diamond-cubic Ge (space group Fd-3m), N on Ge's site next to Sn on Ge's site, at the measured lattice, charge +1, atom: Ge with 1 N at 2.09 Å and 3 Ge at 2.49 to 2.52 Å, 2.1 Å from the defect by r2SCAN ΔSCF (remark: such values missed their lab check; one k-point can split like atoms by about 0.3 eV) => initial-state contribution to the Ge 2p core-level shift relative to the perfect crystal 0.76 eV
Cu at the Σ17 (530)[001] STGB in bcc Mo, substituting on the most compressed Mo site, one solute atom per 0.87 nm² by r2SCAN meta-GGA (remark: this method missed its lab check) => segregation energy relative to a substitutional site in bulk Mo (negative = favorable segregation) -0.58 eV
gaseous Mo(CO)2, name: dicarbonylmolybdenum by ωB97M-V//ωB97X-D3(BJ) (remark: not checked against measurements; unsure, as CCSD(T) disagrees; a ground state's spin is unsure) => AEA 1.09 eV
the reaction CH3N(C)CH2CH2N(CH3)CH3* → CH3N(C)CH2CH2N(CH2)CH3* + H* on Al/Ni-terminated NiAl(110) by rev-vdW-DF2 => d$_{TS}$(C-H), breaking bond 1.52 Å, magnitude of the imaginary frequency at the transition state in the rigid-slab approximation 1035 cm-1, total net Bader charge of the adsorbed species in the TS geometry -1.34 e, zero-point energy correction to the forward activation energy -0.17 eV
Si-I, Au–Al complex (Au$_{\mathrm{Si}}$–Al$_{\mathrm{Si}}$), charge -1, spin 1/2, about Cs symmetry, nucleus: Au with 3 Si at 2.36 to 2.40 Å and 1 Al at 2.53 Å, part of the defect, 2.4 Å from the atom with the most spin by DD-PBE0 on HSE06 geometries => Voronoi spin population of the atom 0.160 electrons
hydroxylated bixbyite Y$_{2}$O$_{3}$(111), OH_br density = 3.1 nm⁻² (br = bridging), reaction OH* + MeSO3H → O3SMe* + H2O (surface group's replacement), 1.94 nm² cell by r2SCAN+rVV10 (remark: not checked against measurements) => overall reaction energy at the best site found, separated reactants to separated products -1.94 eV
gaseous tricarbonyl(1,3-cyclohexadiene)ruthenium (Ru(chd)(CO)3), C atom (bonded to H, 2 C and Ru; C-C 1.41 to 1.43 Å, C-Ru 2.19 Å; one of 2 alike), isolated molecule by r2SCAN ΔSCF on r2SCAN+rVV10 geometries (remark: its lab check passed, but lacked some of these elements) => C 1s CEBE (vs. vacuum, calibrated to one measured line) 290.91 eV, XPS chemical shift of C 1s vs. C bonded to 4 H in CH$_{4}$(g) 0.06 eV, C 1s initial-state shift vs. C bound to 4 H in CH$_{4}$(g) 1.75 eV, C 1s BE shift due to final-state effects, referenced to C with 4 bonded H neighbors in CH$_{4}$ vapor -1.69 eV
bare TiN(100) surface, MoF6 adsorbed, 1.16 nm² cell by r2SCAN+rVV10 (remark: not checked against measurements; a structure isn't fully relaxed) => molecular E$_{ads}$, negative for exothermic adsorption -4.95 eV
the gas-phase reaction Pt(MeCp)(CH3)3 → Pt(MeCp)(CH3)2 + CH3 by a collision-limit estimate on ωB97M-V//PBE0-D3(BJ) with Lindemann falloff (remark: not checked against measurements) => log10 of the upper-bound first-order rate constant (s⁻¹) at 300 °C under 100 Pa of N$_{2}$ -0.8
gaseous GeH(NH2)⁻, doublet, anion of: amidohydridogermanium by ωB97X-D3(BJ) => ZPE 0.828 eV, smallest harmonic wavenumber 275 cm-1, harmonic wavenumber of the highest-frequency mode 3617 cm-1
NbBr$_{5}$ + N$_{2}$H$_{4}$ → Nb(NH$_{2}$NH)Br$_{4}$ + HBr protolysis transition state in the gas phase, singlet path, step 2 of 2 by ωB97X-D3(BJ) => modulus of the imaginary frequency ω‡ 633 cm-1, Hirshfeld group charge Q of the atoms originating from the first reactant -0.25 e
CuAu-I ordered In$_{0.5}$Ga$_{0.5}$As, Ni interstitial defect (Ni$_{\mathrm{i}}$), an ordered alloy, in the lowest form on its migration path by HSE06 hybrid DFT (remark: a rival form or path lies close; not checked against measurements) => relaxation volume in charge state 0 6.3 Å^3
gas-phase dissociative ionization e⁻ + YCl2(SMe) → YCl(SMe) + Cl⁺ + 2 e⁻ by ωB97M-V//ωB97X-D3(BJ) (remark: not checked against measurements) => 0 K thermochemical limit for the reaction 18.42 eV
gas-phase dissociative ionization e⁻ + BCl(OtBu) → B(OtBu) + Cl⁺ + 2 e⁻ by B2GP-PLYP-D3(BJ)//ωB97X-D3(BJ) (remark: not checked against measurements) => 0 K thermochemical limit for the reaction 16.02 eV
beta-Si$_{3}$N$_{4}$, Fe-for-Si substitution (Fe$_{\mathrm{Si}}$), charge +1, spin 5/2, about Cs symmetry, nucleus: Fe with 4 N at 1.84 to 2.00 Å, part of the defect and with the most spin by DD-PBE0 on HSE06 geometries (remark: transition-metal guests' couplings missed their lab check; a state with opposed spins is lower; not HSE06's ground state; the orbital term is left out, and may be large) => ⁵⁷Fe isotropic HFC constant -10.9 MHz, ⁵⁷Fe dipolar hyperfine parameter A$_{dip}$ (A∥ = A$_{iso}$ + 2A_dip) -1.64 MHz
bixbyite In$_{2}$O$_{3}$ (space group Ia$\bar{3}$, no. 206), P-for-O substitution (P$_{\mathrm{O}}$), charge +5, P relaxed off the site, like an interstitial beside a vacancy, no free-carrier scattering, 1e20 defects/cm³, 300 K, relaxation-time approximation by HSE06 (partly with r2SCAN force constants) + T-matrix and Boltzmann transport (remark: the same calculation in r2SCAN missed its lab check on dopants that give free carriers; the defect's scattering is probably a little low; may not be converged in the phonon mesh; rough, as an atom is too loosely held to be harmonic) => ν at 50% cumulative κ$_{L}$ 1.5 THz, phonon MFP Λ at κ$_{cum}$/κ$_{L}$ = 50% 34 nm
gaseous ReS3⁻, singlet, anion of: rhenium trisulfide by ωB97X-D3(BJ) => net atomic charge of rhenium in the Hirshfeld scheme 0.04 e, Hirshfeld charge per S atom -0.35 e
wurtzite AlN (space group P6$_{3}$mc, no. 186), H–O complex (H$_{\mathrm{i}}$–O$_{\mathrm{N}}$), in its lowest form at each charge by HSE06 hybrid DFT (remark: the pair may not be bound; not checked against measurements) => defect relaxation volume in charge state +2 at E$_{F}$ = E$_{VBM}$ 5.1 Å^3, relaxation volume (charge state +2, electron reservoir at the CBM) 19.1 Å^3, ∂E^f/∂ε$_{biax}$, (001) plane, tensile ε > 0, q = +2, E$_{F}$ = VBM 96 meV/%, lowest slope of formation energy vs. tensile strain among defect orientations, uniaxial stress along [100], charge +2, Fermi level at the valence band maximum 27 meV/%, formation energy change per unit tensile strain under [100] uniaxial stress, highest value over orientations, q = +2, E$_{F}$ at the valence band maximum 37 meV/%
low-density amorphous InGaZnO$_{4}$ (5.53 g/cm³), O atom (bonded to 2 In and 1 Ga at 1.84 to 2.15 Å), defect-free, quenched sample 2 by r2SCAN meta-GGA (remark: such values missed their lab check; a learned potential made the glass) => oxygen-17 quadrupolar coupling C_Q 5.19 MHz, asymmetry parameter of the nuclear quadrupole interaction 0.15
paratellurite (TeO$_{2}$), S-for-O substitution (S$_{\mathrm{O}}$) by G₀W₀@r2SCAN + r2SCAN relaxation energies (remark: the host's gap may be too narrow; the carriers probably lie mostly on the host's atoms; not converged with the cell's size; not checked against measurements) => transition level ε(2−/0) measured from the VBM 3.55 eV
isolated neutral Fe–Rb atom pair, lowest electronic state found, spin-unrestricted by scalar-relativistic Hartree-Fock (remark: unlike r2SCAN's) => net number of unpaired electrons at 2.4 Å 5, net number of unpaired electrons at 2.6 Å 5
antipolar orthorhombic Pbca HfO$_{2}$ with a barium cation fraction of 3.12% and a compensating oxygen-vacancy concentration of 1.56% of O sites, clamped to the polar phase's (001) plane at -2% biaxial strain, in its own lowest orientation, one quasi-random Hf31BaO63 cell by r2SCAN+rVV10 (remark: not checked against measurements) => total energy difference with respect to the Pca2_1 ferroelectric film -49.9 meV per formula unit
isolated ZnO(0001) slab of 10 cation planes built from the P6_3mc wurtzite phase, bare by r2SCAN+rVV10 (remark: not checked against measurements; the relaxation didn't fully converge) => effective CN in cation plane 1, counted from the surface toward which the polarization points 3.0, effective CN in cation plane 2, counted from the surface toward which the polarization points 3.9, effective CN in cation plane 3, counted from the surface toward which the polarization points 4.0, effective CN in cation plane 4, counted from the surface toward which the polarization points 4.0, effective CN in cation plane 5, counted from the surface toward which the polarization points 4.0, effective CN in cation plane 6, counted from the surface toward which the polarization points 4.0
O vacancy with added N near the amorphous SiO$_{2}$/amorphous InGaZnO$_{4}$ interface (model 2), 0.5 Å into the amorphous InGaZnO4 from interface 1 by TASK (remark: one site in one model; a metastable level in HSE06; the glass itself may hold the carrier; includes a wider rearrangement of the stack; the same calculation in HSE06 missed its lab check) => +2/+1 trap level above the valence band edge of amorphous InGaZnO$_{4}$ 0.57 eV
orthorhombic (Pca2_1) Hf$_{0.5}$Zr$_{0.5}$O$_{2}$(001) ferroelectric capacitor with W(110) electrodes at zero bias, 10 cation planes thick, ordered alloy, bcc W strained to fit the film, abrupt single-domain model, polarization counted from cubic fluorite, at the interface that the polarization points away from by r2SCAN+rVV10 (remark: not checked against measurements) => areal density of contacts between hafnium in the film and tungsten in the electrode 15.1 per nm², minimum d(Hf–W) across the interface (film Hf, electrode W) 2.95 Å, avg. contact length, film Hf to electrode W 3.52 Å
TiSi (space group Pnma), randomly placed interstitial O atoms, 3.1 per 100 lattice sites by GGA-PBEsol => typical spacing from one oxygen atom to the closest other oxygen atom 4.08 Å, typical separation of O from its nearest Si neighbour 1.70 Å, typical separation of O from its nearest Ti neighbour 1.98 Å, typical spacing from one silicon atom to the closest other silicon atom 2.39 Å, typical separation of Si from its nearest Ti neighbour 2.55 Å, typical spacing from one titanium atom to the closest other titanium atom 3.18 Å
bare Ir(111) slab, Mo atom (in F5Mo; bonded to 5 F, and to Ir of the surface) of the adsorbed product of the step MoF6 → MoF5* + F*, coverage 0.98 per nm² by PBEsol ΔSCF on r2SCAN+rVV10 geometries (remark: its lab check passed, but had no case like this; its calibration, in a metal, may not carry over; the product may have lower forms; less sure for a transition metal in a compound) => Fermi-referenced Mo 3d5/2 XPS binding energy calibrated to a single measured peak 230.36 eV
InGaZnO4 (R3m) with Si on 25% of the Zn sites (3.1×10²¹ cm⁻³), crystal with Ga and Zn in separate layers, periodic array of neutral dopants, at the undoped r2SCAN lattice, no spin-orbit coupling by r2SCAN meta-GGA (remark: the same calculation in HSE06 missed its lab check) => optical effective mass for E ∥ c (pure host, rigid bands, equal electron count) 1.07 mₑ, optical effective mass perpendicular to the c axis (undoped host, rigid bands, same electron concentration) 0.707 mₑ
reaction CH2C* → CH2* + C* on Mo/Si-terminated tetragonal MoSi2(110) by RPBE//rev-vdW-DF2 (remark: not checked against measurements) => ΔE$_{r}$ (each adsorbed species calculated separately) 0.62 eV
antipolar orthorhombic (Pbca) HfO2 with V on 3.12% of the cation sites and N on 1.56% of the anion sites, stress-free, one quasi-random Hf31VO63N cell by DFT-LDA (remark: not checked against measurements) => calculated band gap E$_{g}$ (counting any defect levels) 2.35 eV
gas-phase reaction SiMe3(acac) → SiMe2(acac) + Me, acac: acetylacetonato by PBE0-D3(BJ) => d(Si-C) to the leaving ligand in the reactant 1.864 Å, Wiberg-Mayer bond order to the leaving group (total) 0.88, relaxed force constant of the breaking bond 290 N/m, sum of Bader atomic charges over the leaving ligand in the reactant -0.70 e, non-ZPE-corrected dissociation energy to fragments in their unrelaxed geometries 431 kJ/mol
bare WC(0001), ending in W, reaction SiMe3(NMe2) → C5H14NSi* + H* (by C-H scission; SiMe3(NMe2) = (dimethylamino)trimethylsilane), 0.88 nm² cell by optB88-vdW//r2SCAN+rVV10 (remark: not checked against measurements) => annealed-surface reaction energy, separated reactants to adsorbed products -2.63 eV